Calculated properties

HSE06+D3(BJ) predicts that a freestanding sheet of PdSe6WZr (#8) (1L nanosheet) (remark: doubtful) has a work function of 5.72 eV.
PBEsol predicts that a (010)-oriented film of GaIn2Mg3 (thickness ≈ 14 Å, indexed as {110} in the underlying tetragonal cell) has a work function of 3.88 eV.
r²SCAN+D3(BJ) gives a neutral Cu-on-Sb antisite (Cu_Sb) (4-fold site) in CuLaPdSb2 (#129) (supercell size: 40 atoms) a density of states within about 0.4 eV of the Fermi level of 0.395 states/eV per atom.
r²SCAN+rVV10 gives Nb substituting for Ta in Sr2ScTaO6 (C2/m) (1 in 4) a substitution energy of 0.78 eV.
PBEsol predicts that KTe4Y (#125) has an energy of formation of -0.94 eV/atom.
PBEsol predicts that CrPt2W5 (#115) has a density of 18.78 g/cm³, a mean distance to the nearest neighbour of 2.523 Å, a lattice constant a of 4.960 Å, a lattice constant c of 4.891 Å, a mean distance from Cr to its 14 nearest neighbours of 2.865 Å and a mean distance from W to its 14 nearest neighbours of 2.870 Å.
SCAN+rVV10 predicts that a (1 1 0)-oriented surface of COTi2 (#141) (d_slab = 7.5 Å) (remark: doubtful: it includes the strain energy of another functional's geometry) has a surface energy of 3.12 J/m2.
r²SCAN predicts that Cr substituting for Nb (Cr_Nb) in ferroelectric LiNbO3 (1 out of 8) has a lattice constant a of 5.110 Å, a lattice constant c of 13.82 Å, a mean distance from the doped site to its 6 nearest neighbours of 1.930 Å and a change in volume per atom of -1.281 %.
PET-OMat-S (machine-learned potential) predicts that a (10-10)-oriented surface of Ag5Al (#189) (d_slab = 17.1 Å) has a surface energy of 0.89 J/m2.
GAM predicts that CdHgSeTe3Zn2 (#6) has a volume of 33.4 Å³/atom.
r²SCAN gives YFeC (P42/mmc) a lattice constant a of 3.678 Å and a lattice constant c of 6.972 Å.
HSE06 predicts that a (1 1 0)-oriented surface of Al5FeMn4 (#123) (d_slab = 7.9 Å) has a density of states within about 0.2 eV of the Fermi level of 0.346 states/eV per atom, a spin polarisation near the Fermi level of -25.17 % and a largest spin moment on one atom of 3.892 μB.
BEEF-vdW gives Fe substituting for Pt (next to 2 Mo, 6 Ni and 4 Pt) in MoPt6Ni5 (Cmmm) (1 in 18) a density of states within about 0.4 eV of the Fermi level of 1.139 states/eV per atom, a spin polarisation near the Fermi level of -28.18 %, a net spin moment of the cell of 10.16 μB and a largest spin moment on one atom of 2.718 μB.
r²SCAN predicts that a neutral Al vacancy (next to 2 As and 2 P) in Ga3AlP3As (Pmm2) (32-atom cell, from the pure elements) has a defect formation energy of 4.76 eV.
HSE06 gives the (11-20) surface of Mg2CdHgTe4 (P3m1) (9.2 Å film) a surface energy of 0.22 J/m2.
r²SCAN+rVV10 gives a (1 1 0)-oriented surface of IrMnSnTi (#216) (d_slab = 8.7 Å) (remark: doubtful) a work function of 4.36 eV.
r²SCAN gives Al substituting for In (Al_In) (site 4 of 6) in ordered InP0.5Sb0.5 (#6) (1 out of 12) a substitution energy of -0.37 eV.
BEEF-vdW gives the (11-20) surface of Nb4AuSiC2 (P-6m2) (7.9 Å film) (remark: doubtful: it includes the strain energy of another functional's geometry) a surface energy of 2.34 J/m2.
HSE06 predicts that a (0 0 1)-oriented surface of orthorhombic ClO4Tl (d_slab = 7.5 Å) has a calculated band gap of 6.38 eV.
PET-OMAD-S (machine-learned potential) predicts that Al4CuRu (#125) has an elastic constant C44 of 28.04 GPa and a Poisson's ratio (Hill average) of 0.370.
PBEsol gives a neutral Ru vacancy in RuCo2Cu (P4/mmm) (32-atom cell, from the pure elements) a defect formation energy of 1.22 eV.
r²SCAN predicts that a (1 0 0)-oriented surface of CdCl2F2Rb2 (#139) (d_slab = 11.4 Å) has an ionization energy of 6.29 eV.
HSEsol predicts that a (0001)-oriented surface of Fe2Ga3 (#164) (d_slab = 19.5 Å) has a calculated band gap of 0.00 eV.
HSE06 gives a neutral Zn-site vacancy (V_Zn) in SnTi2Zn (#123) (32-atom supercell, elemental reference states) (remark: doubtful: it includes the strain energy of another functional's geometry) a defect formation energy of 1.95 eV.